## Ga$_{2}$Ge$_{2}$As (I4$_{1}$/amd), (102)-oriented surface
r2SCAN results
surface formation energy: 0.78 J/m²